Crystal  Space group  Case  Method  Remark  Result
PtPb4  #125  cell and coordinates from the r²SCAN meta-GGA  PBEsol  -  Sharvin conductance per unit area through the (001) plane 0.494 ×10¹⁵ S/m²; Sharvin conductance per unit area through the (100) plane 0.460 ×10¹⁵ S/m²; Sharvin conductance per unit area through the (110) plane 0.464 ×10¹⁵ S/m²; Sharvin conductance per unit area through the (101) plane 0.502 ×10¹⁵ S/m²; Sharvin conductance per unit area through the (111) plane 0.497 ×10¹⁵ S/m²
TiBr4 on clean Mo(110)  -  molecularly adsorbed at 0.89 per nm²  r²SCAN+rVV10  partly dissociated, with a bond stretched by over 18%; at best metastable, as a reacted form is lower in r2SCAN+rVV10  shortest Ti(adsorbate)-Mo(surface) bond length 2.51 Å; shortest Br(adsorbate)-Mo(surface) bond length 2.69 Å; largest adsorption-induced change in Br-Ti bond length 0.579 Å
Si(001)-(2×1):H surface (termination intact outside the sites involved)  -  band of the Ge-B stretch of BH2 bonded to Ge and Si (mixed with the bend of SiH bonded to B and two Si; one mode per cell) at the reacting site after the step BH3(g) → BH2* + H* (at the two atoms of one dimer (bare Si and bare Ge)), cell area 2.4 nm²  PBEsol  not checked against measurements; the product may have lower forms; rough, from few k-points  IIR per cell (in-plane, x + y) 71 km/mol
α-cristobalite SiO2(101) with a single-silanol density of 4.9 nm⁻²  -  reaction O-H* + AlMe2(OiPr) → O-AlMe2* + iPrOH (first ligand exchange), 1.63 nm² supercell  r²SCAN+rVV10  -  position of the slab's highest filled level on the vacuum scale following the reaction and release of any volatile product -6.50 eV; lowest unoccupied orbital energy of the slab on the vacuum scale after the step, once any gaseous product has left -1.65 eV; change in outward dipole moment per cell from the pre-reaction to the post-reaction surface (any gaseous product removed) 0.00 e Å
hydroxylated monoclinic HfO2(-111), with 2.3 terminal OH and 2.3 bridging OH per nm²  -  band of the O-H stretch of hydrogen-bonded OH bonded to two Hf (one mode per cell) at the reacting site before the step O-H* + SiMe2(NMe2)2 → O-SiMe2(NMe2)* + HNMe2, 1.3 nm² cell  PBEsol  not checked against measurements  IR intensity per cell from the dynamic dipole normal to the surface 47 km/mol
the gas-phase ion-pair formation e⁻ + BCl2(NH2) → BCl(NH2)⁺ + Cl⁻ + e⁻  -  -  PBE0-D3(BJ)//ωB97X-D3(BJ)  not checked against measurements  thermochemical threshold at 0 K 8.51 eV
4H-type CdHfO3  -  sp. gr. P1, zero external stress  r²SCAN+rVV10  not checked against measurements; the 4H hexagonal cell's phonons weren't tested  shortest lattice parameter 5.607 Å; intermediate unit-cell dimension 5.613 Å; lattice constant along the longest crystallographic axis 10.101 Å; V_cell/Z 69.12 Å3; greatest distance of any atom from its ideal site 3.41 Å
the reaction Ru(acac)2(CO)2* → Ru(acac)2(CO)* + CO* on Ru(0001) precovered with 7.5 H per nm²  -  1.59 nm² cell, acac: acetylacetonate  rev-vdW-DF2  this method missed its lab check on clean surfaces' barriers  activation barrier relative to the adsorbed reactant 0.19 eV; ΔETS relative to the clean surface (gas-phase reference for both) 0.39 eV